| crystal | space group | method | result |
|---|---|---|---|
| K<sub>3</sub>BiPu<sub>3</sub>Se<sub>8</sub> (potassium bismuth plutonium selenide) | R-3m, #166 | r2SCAN+rVV10 | formation energy -1.54 eV/atom |
| Y4MgAg2Au | R-3m | r2SCAN | electrons per atom (filled shells, Y 4d) 2.2; band centre from the Fermi level (filled shells, Y 4d) -1.83 eV; electrons per atom (filled shells, Ag 4d) 9.7; band centre from the Fermi level (filled shells, Ag 4d) -5.13 eV; electrons per atom (filled shells, Au 5d) 9.5; band centre from the Fermi level (filled shells, Au 5d) -5.19 eV |
| Ca-Mg-Zn compound Ca<sub>3</sub>Mg<sub>3</sub>Zn<sub>2</sub> | P-62m, #189 | r2SCAN | interband ε2 (3 eV) 3.7; interband ε2 (5 eV) 2.6 |
| Hg2ZnF8 | P-1 | r2SCAN+rVV10 shifted to the HSE06 gap | calculated onset above band gap 0.22 eV; onset of direct absorption at 10 per μm 1.92 eV; efficiency of an ideal solar cell 0.5 μm thick by direct absorption 22.9 % |